First-principles data

| formula | system | theory | remark | infrared intensity per cell, sum of the two in-plane polarizations [km/mol] |
|---|---|---|---|---|
| Ge(100)-(2×1) surface made up of H–Ge–Ge–OH dimers with all OH groups on one side of the row | band of the torsion of OH bonded to Ge (2 modes per cell), 1.3 nm² per periodic cell | PBEsol | not checked against measurements; rough, from few k-points | 270 |